In$_5$PBi$_2$Sb$_2$ in R3m, on the lattice of Ga5PBi2Sb2 by r²SCAN+rVV10+SOC => DOS near E$_F$ (about ±0.2 eV) 0.045 states/eV per atom
Sc3Ni2Zn in P4/mmm by HSE => atomic volume 16.7 Å3/atom